Y3MnAl3Ge2 in P-62m, (10-10) surface, 11.9 Å film
functional: HISS
remark: not the ground state
N(E) within ~0.2 eV of E<sub>F</sub>: 0.359 states/eV per atom
spin polarisation of the electronic states near the Fermi level: -23.06 %
largest local magnetic moment (spin contribution): 3.945 μB

Y<sub>3</sub>Se<sub>2</sub>S<sub>2</sub> (001) in C2/m, 6.8 Å slab
functional: BEEF-vdW
N(E) within ~0.2 eV of E<sub>F</sub>: 0.391 states/eV per atom

BaGeAs (11-20) in P-6m2, 18.3 Å slab
functional: GGA-PBEsol
N(E) within ~0.2 eV of E<sub>F</sub>: 0.297 states/eV per atom

IrNi<sub>3</sub> (110) in P4/mmm, 5.5 Å slab
functional: HISS
remark: doubtful: the cells may be in different spin or electronic states, so their differences needn't come from the stated change
N(E) within ~0.2 eV of E<sub>F</sub>: 0.196 states/eV per atom
spin polarisation of the electronic states near the Fermi level: 6.66 %
largest local magnetic moment (spin contribution): 1.299 μB